Formula; System; Functional; Remark; Result
aqueous reaction with reactants HF and Ge(OH)(OGeH3)3 and products GeH3(OH) and GeF(OH)(OGeH3)2; purely implicit solvation in pure water, undissociated molecules at 1 M; PBE0-D3(BJ)/SMD//B3LYP-D4; "checked against only a few measurements; the continuum hydrates HF too weakly"; change in Gibbs energy on reaction at 25 °C -25.2 kJ mol⁻¹
NH2/NH-terminated β-Si3N4(0001) (6.0 NH2/nm², 6.0 NH/nm²); etch step (*N)2(*NH)SiH + H2O(g) → (*N)2SiH(OH)···*NH2 (H2O adding across the Si-N back bond (to *NH)), 1.50 nm² slab model; r²SCAN+rVV10; this method missed its lab check on barriers; ΔE‡ relative to the adsorbed reactants 1.72 eV
H-terminated Si(100)-(2×1) with one H per dimer atom; reaction Si-H* + InCl3 → Si-InCl2* + HCl (ligand exchange on a hydrogen-ended surface), lateral cell size 1.18 nm²; r²SCAN+rVV10; other bonds change too; "ZPE(TS) − ZPE(adsorbed reactants) -0.11 eV; zero-point energy of the transition state relative to that of the isolated reactants -0.10 eV; ZPE(separated products) − ZPE(separated reactants) -0.04 eV"
W interstitial in a-LaAlO3; q = 0, average of the lowest-energy sites of the cells; r²SCAN; "not checked against measurements; a learned potential made the glass"; "solution energy referenced to bulk W 5.07 eV; incorporation energy relative to an isolated W atom -2.85 eV"